First-principles data

DFT-r2SCAN gives Sr16PaRuTa6O24N8 (P1) a ΔE_f of -2.66 eV/atom.

DFT-PBEsol predicts that ZrSn3O8 (P21212) has a ΔE_f of -2.14 eV/atom.

DFT-r2SCAN predicts that double perovskite strontium nickel tungstate (I4/m) has a ΔE_f of -2.64 eV/atom.

DFT-r2SCAN predicts that Sr2Pt2Al (Immm) has a ΔE_f of -0.94 eV/atom.